When ferberite (FeWO4) in P2/c (+2.25% biaxial strain in the (001) plane, other dimensions held) is calculated with MVS, the magnetization M is 0.67 μ_B/atom.